First-principles data

G0W0@r2SCAN predicts that CdHfO3 (space group Pnma) has a G₀W₀ valence-band complexity factor of 3.5, a G0W0 hole effective mass along the lightest direction of 3.44 m_e, a one-shot GW effective mass of holes in the heaviest direction of 4.83 m_e, an assured G₀W₀ valence-band complexity factor of 3.3 and an assured DOS mass md* for holes from G₀W₀ of 7.10 m_e.
G0W0@r2SCAN predicts that wurtzite indium arsenide (space group P63mc, no. 186) has a G₀W₀ valence-band complexity factor of 0.7, a G0W0 hole effective mass along the lightest direction of 0.42 m_e, a one-shot GW effective mass of holes in the heaviest direction of 0.76 m_e, an assured G₀W₀ valence-band complexity factor of 0.7 and an assured DOS mass md* for holes from G₀W₀ of 0.40 m_e.
G0W0@r2SCAN predicts that orthorhombic bismuth tungstate (space group Aea2, no. 41) has a G₀W₀ valence-band complexity factor of 1.0, a G0W0 hole effective mass along the lightest direction of 1.90 m_e, a one-shot GW effective mass of holes in the heaviest direction of 6.98 m_e, an assured G₀W₀ valence-band complexity factor of 1.0 and an assured DOS mass md* for holes from G₀W₀ of 3.52 m_e.
G0W0@r2SCAN predicts that tetragonal perovskite strontium hafnate has a G₀W₀ valence-band complexity factor of 5.3, a G0W0 hole effective mass along the lightest direction of 1.42 m_e, a one-shot GW effective mass of holes in the heaviest direction of 2.44 m_e, an assured G₀W₀ valence-band complexity factor of 2.0 and an assured DOS mass md* for holes from G₀W₀ of 2.96 m_e.